Computed values

r²SCAN predicts that F6Ni2Sr (space group C2/m, No. 12) has a lowest photon energy hν with α ≥ 10 μm⁻¹ of 6.354 eV, a reflectance R at λ = 589 nm of 4.185 %, a refractive index n (λ = 589 nm) of 1.514, an optical extinction coefficient at a wavelength of 589 nm of 0.000, a refractive index n (λ = 193 nm) of 1.911 and an optical extinction coefficient at a wavelength of 193 nm of 0.199.
r2SCAN+D3(BJ) gives a neutral Cs vacancy in AgCsO (space group I4/mmm, No. 139) (36-atom supercell) a cell spin magnetic moment of 1 Bohr magnetons and a largest atomic spin magnetic moment of 0.114 Bohr magnetons.